At the r2SCAN meta-GGA level, MgIr2Ge [No. 225] shows an imaginary dielectric function ε_2 (interband only) at 0.5 eV of 51, an imaginary dielectric function ε_2 (interband only) at 0.75 eV of 53, an imaginary dielectric function ε_2 (interband only) at 1 eV of 37, an imaginary dielectric function ε_2 (interband only) at 1.25 eV of 32, an imaginary dielectric function ε_2 (interband only) at 1.5 eV of 26 and an imaginary dielectric function ε_2 (interband only) at 2 eV of 18.

At the r2SCAN meta-GGA level, Y3PdGa3 [C2/m] shows an imaginary dielectric function ε_2 (interband only) at 0.5 eV of 52, an imaginary dielectric function ε_2 (interband only) at 0.75 eV of 47, an imaginary dielectric function ε_2 (interband only) at 1 eV of 38, an imaginary dielectric function ε_2 (interband only) at 1.25 eV of 27, an imaginary dielectric function ε_2 (interband only) at 1.5 eV of 20 and an imaginary dielectric function ε_2 (interband only) at 2 eV of 12.

According to r2SCAN meta-GGA, LaCu2 [No. 191] has an imaginary dielectric function ε_2 (interband only) at 0.5 eV of 43, an imaginary dielectric function ε_2 (interband only) at 0.75 eV of 48, an imaginary dielectric function ε_2 (interband only) at 1 eV of 53, an imaginary dielectric function ε_2 (interband only) at 1.25 eV of 44, an imaginary dielectric function ε_2 (interband only) at 1.5 eV of 19 and an imaginary dielectric function ε_2 (interband only) at 2 eV of 5.9.

At the r2SCAN meta-GGA level, Sc2Pd4Sn3 [No. 164] shows an imaginary dielectric function ε_2 (interband only) at 0.5 eV of 55, an imaginary dielectric function ε_2 (interband only) at 0.75 eV of 58, an imaginary dielectric function ε_2 (interband only) at 1 eV of 49, an imaginary dielectric function ε_2 (interband only) at 1.25 eV of 40, an imaginary dielectric function ε_2 (interband only) at 1.5 eV of 22 and an imaginary dielectric function ε_2 (interband only) at 2 eV of 14.

At the r2SCAN meta-GGA level, Ca2MgAu2 [C2/m] shows an imaginary dielectric function ε_2 (interband only) at 3 eV of 3.3 and an imaginary dielectric function ε_2 (interband only) at 5 eV of 4.3.

At the r2SCAN meta-GGA level, Pd2HfGa [No. 194] shows an imaginary dielectric function ε_2 (interband only) at 0.5 eV of 24, an imaginary dielectric function ε_2 (interband only) at 0.75 eV of 25, an imaginary dielectric function ε_2 (interband only) at 1 eV of 27, an imaginary dielectric function ε_2 (interband only) at 1.25 eV of 16, an imaginary dielectric function ε_2 (interband only) at 1.5 eV of 11 and an imaginary dielectric function ε_2 (interband only) at 2 eV of 5.7.

According to r²SCAN+rVV10, Sc4Bi2AsTe [No. 10] has an imaginary dielectric function ε_2 (interband only) at 0.5 eV of 6.5, an imaginary dielectric function ε_2 (interband only) at 0.75 eV of 9.7, an imaginary dielectric function ε_2 (interband only) at 1 eV of 11, an imaginary dielectric function ε_2 (interband only) at 1.25 eV of 12, an imaginary dielectric function ε_2 (interband only) at 1.5 eV of 12 and an imaginary dielectric function ε_2 (interband only) at 2 eV of 11.

According to r2SCAN meta-GGA, LiPd5Tl2 [No. 139] has an imaginary dielectric function ε_2 (interband only) at 3 eV of 9.6 and an imaginary dielectric function ε_2 (interband only) at 5 eV of 5.1.